With RPBE//r2SCAN+rVV10, we obtain for the reaction O-H* + Ni(iPr-amd)2 → O-Ni(iPr-amd)* + HiPr-amd (first ligand exchange; iPr-amd = N,N'-diisopropylacetamidinato) on α-cristobalite SiO2(101) with 4.9 single silanols per nm² (1.63 nm² cell) (remark: not checked against measurements) an adsorption energy before reaction (negative if bound) of 0.22 eV, a reaction energy from separated reactants to separated products of 0.02 eV and a ΔE_rxn from the separated reactants to the separated products, at the most favourable site found of 0.11 eV.